DFT results

r²SCAN-D4/SMD//B3LYP-D4 predicts that the aqueous cleavage of the Si-O bond of Si(OH)3-OHf(OH)3 (a cluster model of a silicate of Hf) by F⁻ (3 further explicit waters, etchant at 1 mol/L, associative path) (remark: this method missed its lab check; includes the metal's uptake of water; the metal may hold too few waters; forms with a further bridge, which can be much lower, were left out) has a Gibbs energy of the reactant complex relative to the separated reactants (25 °C) of -53.4 kJ/mol, a Gibbs energy of the first transition state relative to the separated reactants (Si-F forms, 25 °C) of 13.6 kJ/mol, a Gibbs energy of the intermediate relative to the separated reactants (adduct, 25 °C) of -19.6 kJ/mol, a Gibbs energy of the second transition state relative to the separated reactants (Si-O breaks, 25 °C) of -4.8 kJ/mol and a Gibbs energy of the product complex relative to the separated reactants (25 °C) of -31.4 kJ/mol.